(112̄0)-oriented hexagonal dipotassium ditelluride surface (space group P6₃/mmc), film 8.3 angstroms in thickness / N12 (remark: doubtful: it includes the strain energy of another functional's geometry) / E_surf 0.20 J/m^2
(110)-oriented tetragonal NiScMg surface (space group P4/mmm), film 6.7 angstroms in thickness / HSEsol (remark: doubtful: it includes the strain energy of another functional's geometry) / E_surf 1.27 J/m^2
YB2C2 (space group I4/mcm), (101) surface, 8.5 Å film / r²SCAN / E_surf 1.74 J/m^2
SrMg2In6 (space group Immm), (100) surface, 4.4 Å film / MACE-MPA-0 (machine-learned potential) / E_surf 0.51 J/m^2
(0001)-oriented D024 Pd₃Zr surface (space group P6₃/mmc), film 20.7 angstroms in thickness / PET-OMAD-S (machine-learned potential) / E_surf 1.71 J/m^2
(101)-oriented tetragonal Ga₂Ni₄Sr surface (space group I4/mcm), film 5.2 angstroms in thickness / PBEsol / E_surf 1.30 J/m^2
(010)-oriented monoclinic ruthenium tetraphosphide surface, film 7.0 angstroms in thickness / PET-MAD-S 1.6 (machine-learned potential) / E_surf 1.90 J/m^2
(100)-oriented tetragonal WSc surface (space group P4/nmm), film 11.2 angstroms in thickness / MACE-MPA-0 (machine-learned potential) / E_surf 1.91 J/m^2
(101)-oriented tetragonal Sn₃La₆O₂ surface (space group I4/mmm), film 9.5 angstroms in thickness / WC (remark: doubtful: it includes the strain energy of another functional's geometry) / E_surf 0.82 J/m^2
(110)-oriented monoclinic Al₆Pd₅ surface (space group C2/m), film 11.0 angstroms in thickness / HSE06 (remark: doubtful: it includes the strain energy of another functional's geometry) / E_surf 1.65 J/m^2
(110)-oriented tetragonal cadmium cyanamide surface (space group I4̄2d), film 3.4 angstroms in thickness / r²SCAN+D3(BJ) (remark: doubtful: it includes the strain energy of another functional's geometry) / E_surf 0.40 J/m^2
(001)-oriented tetragonal Ni₂Mo surface (space group I4/mmm), film 10.7 angstroms in thickness / LDA (remark: doubtful: it includes the strain energy of another functional's geometry) / E_surf 2.65 J/m^2
(110)-oriented rutile molybdenum dioxide surface, film 3.5 angstroms in thickness / r²SCAN / E_surf 1.73 J/m^2
CdBiSb (space group P3m1), (11-20) surface, 8.5 Å film / r²SCAN (remark: doubtful: it includes the strain energy of another functional's geometry) / E_surf 0.29 J/m^2
(110)-oriented tetragonal Ag₅Pt surface (space group P4/mmm), film 8.0 angstroms in thickness / MACE-MPA-0 (machine-learned potential) / E_surf 0.95 J/m^2
(100)-oriented monoclinic AgMoZr₆ surface (space group C2/m), film 4.7 angstroms in thickness / PBEsol / E_surf 1.64 J/m^2
(010)-oriented orthorhombic SnPb₄Se₂Te₃ surface (space group Imm2), film 12.6 angstroms in thickness / r²SCAN+rVV10 (remark: doubtful: it includes the strain energy of another functional's geometry) / E_surf 0.27 J/m^2
(001)-oriented tetragonal Zr₂YN₃ surface (space group I4/mmm), film 13.9 angstroms in thickness / LDA (remark: doubtful: it includes the strain energy of another functional's geometry) / E_surf 1.92 J/m^2
(112̄0)-oriented rhombohedral Al₄PtCo₂Ru surface (space group R3̄m), film 4.1 angstroms in thickness / PBEsol / E_surf 2.26 J/m^2
(101̄0)-oriented rhombohedral Ag₂PdBa surface (space group R3̄m), film 8.0 angstroms in thickness / PET-OMat-S (machine-learned potential) (remark: doubtful: the cells may differ in a second way, such as a distortion that only some of them made, so their differences needn't come from the stated change) / E_surf 0.62 J/m^2
(010)-oriented orthorhombic TiSiGe surface (space group Fdd2), film 6.5 angstroms in thickness / PET-OMat-S (machine-learned potential) / E_surf 1.53 J/m^2
ZrCoGe (space group Pnma), (010) surface, 7.8 Å film / r²SCAN / E_surf 2.28 J/m^2
(100)-oriented monoclinic BiSn₂Ag surface (space group P2₁/m), film 7.9 angstroms in thickness / r²SCAN (remark: doubtful: it includes the strain energy of another functional's geometry) / E_surf 0.31 J/m^2
TaAlB (space group Cmcm), (001) surface, 4.6 Å film / PET-OMAD-S (machine-learned potential) / E_surf 2.74 J/m^2